We ran r²SCAN on an O atom (bonded to 1 In and 2 Ga; 2.76 Å from the defect) at an O vacancy holding two H (charge 0; as two H on metals; the missing O was bonded to 3 In and 1 Ga; nearest metals In at 1.9 Å, In at 2.1 Å, Ga at 2.4 Å, In at 2.5 Å and In at 3.9 Å) in a-InGaO (In:Ga = 1:1) (remark: such values missed their lab check; a learned potential made the glass) and found that its quadrupole coupling C_Q of ¹⁷O is 4.38 MHz and its field-gradient asymmetry η is 0.23. We ran ωB97X-D3(BJ) on the transition state of the gas-phase ligand exchange Mo(CH2CHCH2)Cp(CO)2 + AlI3 → MoCpI(CO)2 + Al(CH2CHCH2)I2 (step 1 of 2 along the singlet reaction coordinate) and found that its Mo-C distance (bond that the reaction breaks) is 2.22 Å, its Mo-C Mayer bond order (bond that the reaction breaks) is 1.39, its Al-I distance (bond that the reaction breaks) is 2.54 Å, its Al-I Mayer bond order (bond that the reaction breaks) is 0.86, its Mo-I distance (bond that the reaction forms) is 3.62 Å and its Mo-I Mayer bond order (bond that the reaction forms) is 0.21. We ran HSE on Os substituting for Si in β-Si3N4 (charge -1, spin 1/2, about Cs symmetry, nucleus: N with 2 Si at 1.67 Å and 1 Os at 1.89 Å, 1.89 Å from the atom with the most spin) and found that its net p spin on the atom (in its PAW sphere) is 0.014 electrons. We ran r2SCAN+rVV10 on a shorted capacitor of polar (Pca21) Hf0.5Zr0.5O2 (001) between Si-ended CoSi2(001) electrodes (8 cation planes thick, ordered alloy, fluorite-type CoSi2 strained to fit the film, abrupt single-domain model, polarization counted from cubic fluorite, with 1/2 N added for each outermost cation at its top interface, polarized away from the top interface, planes counted from the interface that the polarization points away from) (remark: not checked against measurements; the electrode is strained by up to 5.1%) and found that its density of states at the Fermi level in cation plane 1 is 0.023 per eV per cation, its density of states at the Fermi level in cation plane 2 is 0.0019 per eV per cation, its density of states at the Fermi level in cation plane 3 is 0.00011 per eV per cation, its density of states at the Fermi level in cation plane 4 is 1.6e-05 per eV per cation, its density of states at the Fermi level in cation plane 5 is 4e-05 per eV per cation and its density of states at the Fermi level in cation plane 6 is 0.00055 per eV per cation. When an H atom (neighbours In at 1.90 Å (which has 5 O), In at 1.92 Å (5 O), In at 2.37 Å (5 O); nearest O at 2.60 and 2.72 Å) at an O vacancy holding one H (charge +1; as H on metal; the missing O was bonded to 4 In; nearest metals In at 2.0 Å, In at 2.1 Å, In at 2.2 Å, In at 2.9 Å and In at 3.5 Å) in amorphous form of In2O3 is calculated with r²SCAN (remark: such values missed their lab check, which had only other elements; a learned potential made the glass), the quadrupole coupling C_Q of ²H is 0.059 MHz and the field-gradient asymmetry η is 0.37. We ran BEEF-vdW on rev-vdW-DF2 geometries on an ordered monolayer of the alkyne C20H38 (R-C≡CH → RCC* + ½ H2, R = octadecyl) on adsorbate-free Ni(111) surface (1-molecule cell, 4.81 molecules/nm²) (remark: not checked against measurements) and found that its reaction energy per molecule (from the uncoated surface and the gas, negative if favourable) is -2.24 eV and its work function of the uncoated surface is 5.27 eV. When a Ga atom (bonded to 4 O; 3.06 Å from the defect) at interstitial H (charge +1; as a hydroxyl; nearest metals Ga at 2.5 Å, Ga at 2.6 Å, Ga at 3.1 Å, Ga at 3.4 Å and Ga at 3.5 Å) in amorphous Ga-Zn oxide (Ga:Zn = 5:1) is calculated with r²SCAN (remark: such values missed their lab check; a learned potential made the glass; the sign means little, as η is near 1), the quadrupole coupling C_Q of ⁷¹Ga is 20.2 MHz and the field-gradient asymmetry η is 0.93. We ran LAK on r2SCAN geometries on c-SrTiO3:Zr (Pm-3m) with Zr_Ti on 12.5% of Ti sites, 2.1×10²¹ cm⁻³ (non-SOC calculation, ordered array of neutral impurities, host at its undoped r2SCAN lattice constants) (remark: not checked against measurements; forms that distort the whole host were lower) and found that its number of free carriers per dopant in the host's bands is 0.00. We ran r²SCAN on Ge substituting for Si in Ti3SiC2 (P63/mmc) (remark: not checked against measurements) and found that its solution energy (against bulk Ge and bulk Si) is -0.12 eV. We ran a mean-field microkinetic model on rev-vdW-DF2 (worse than guessing on published processes) on thermal ALD of CoSi2 on Si-terminated CoSi2(111) from CoH(PF3)4, then SiHCl3, then H2 (doses: 10 Pa for 2 s then 100 Pa for 10 s then 100 Pa for 10 s, with 5 s purges) (remark: this model missed its lab check; growth from the precursor alone may be false; some by-products' volatility is assumed; no growth of CoSi2; that may be false, as this functional puts deposition too far uphill) and found that its net Co growth per cycle (100 °C) is 0.00 atoms/nm², its net Si growth per cycle (100 °C) is 0.00 atoms/nm², its net Co growth per cycle (300 °C) is 0.023 atoms/nm², its net Si growth per cycle (300 °C) is 0.045 atoms/nm², its net Co growth per cycle (400 °C) is 0.065 atoms/nm² and its net Si growth per cycle (400 °C) is 0.065 atoms/nm². When a Zn atom (bonded to 3 O at 1.84 to 1.96 Å) in non-crystalline In–Ga–Zn oxide with [In]:[Ga]:[Zn] = 1:2:1 (melt-quench model no. 8, without defects) is calculated with r2SCAN with semicore states (remark: such values missed their lab check; a learned potential made the glass), the quadrupole coupling C_Q of ⁶⁷Zn is 56.6 MHz. When a C atom (bonded to 3 H and Al; one of 2 alike) of intact adsorbed AlMe2Cl on bare Ge(100), with buckled dimers (p(2×2)) (coverage 0.78 per nm²) is calculated with r2SCAN ΔSCF on r2SCAN+rVV10 geometries (remark: not checked against measurements; at best metastable, as a reacted form is lower), the core-level C 1s binding-energy shift (relative to C bonded to 3 H and Al in gaseous AlMe2Cl) is -1.85 eV, the initial-state part of the C 1s shift (relative to C bonded to 3 H and Al in gaseous AlMe2Cl) is -0.34 eV and the final-state (screening) part of the C 1s shift (relative to C bonded to 3 H and Al in gaseous AlMe2Cl) is -1.51 eV. We ran r²SCAN on Mg diffusion along the Σ9 (221)[1-10] symmetric tilt grain boundary in fcc Cu (remark: this method missed its lab check; may depend on the cell's width) and found that its migration barrier of the Mg interstitial or interstitialcy (along [1-10]) is 0.59 eV and its migration barrier of the Mg interstitial or interstitialcy (along [11-4]) is 0.87 eV. We ran a mean-field microkinetic model on rev-vdW-DF2 (worse than guessing on published processes) on thermal-mode ALD of TiN, step 1 Ti(CH3)Cl3, step 2 NH3, step 3 H2, on the TiN(100) growth surface with both N and Ti in the terminating layer (doses: 10 Pa for 2 s then 100 Pa for 10 s then 100 Pa for 10 s, with 5 s purges) (remark: this model missed its lab check; the model lacks some of a nitride's states, so a lack of growth may be false; growth from the precursor alone may be false; the model has no sink for the precursor's carbon, so any that stays limits growth; no sign that the precursor is stable; the precursor may go on decomposing, so the real window may end far lower; by-products leave only because the model's crowding weakens their binding) and found that its highest temperature of the ALD window (scanned from 50 to 400 °C) is 400 °C. We ran PBEsol with a finer k-mesh on r2SCAN+rVV10 geometries on a shorted capacitor of wurtzite Al0.67Sc0.33N (0001) between Mo(110) electrodes (8 cation planes thick, ordered alloy with zigzag chains of the rarer cation, bcc Mo strained to fit the film, abrupt single-domain model, with Al in place of all the outermost cations at its top interface, polarized toward the top interface) (remark: the same calculation in HSE06 missed its lab check) and found that its electron barrier (interface that the polarization points away from) is 0.71 eV, its electron barrier (interface that the polarization points toward) is 1.08 eV, its hole barrier (interface that the polarization points away from) is 2.08 eV and its hole barrier (interface that the polarization points toward) is 1.71 eV. When an O atom (bonded to 2 In and 2 Zn; to 2 In, 1 Ga and 2 Zn without the defect; 2.66 Å from the defect) at an O vacancy (charge +2; the missing O was bonded to 2 In and 2 Zn; nearest metals Zn at 2.2 Å, In at 2.5 Å, Zn at 2.6 Å, In at 2.7 Å and Zn at 3.6 Å) in non-crystalline In–Ga–Zn oxide with [In]:[Ga]:[Zn] = 3:1:1 is calculated with r²SCAN (remark: not checked against measurements; a learned potential made the glass; without the cell's charged background, about 0.2 eV higher per unit of positive charge; with the core hole its sign may differ), the initial-state O 1s binding-energy shift (relative to its element's mean in the defect-free film) is 0.15 eV and the initial-state O 1s binding-energy shift (relative to the same atom without the defect) is 0.35 eV.